DFT results

Formula, Space group, Case, Theory, "Distance from the Au atom to its nearest neighbour, P (charge +1) [Å]"
ordered InAs0.25P0.75, P-43m, "interstitial Au, alloy with ordered site occupancies", DD-RSH-CAM, 2.48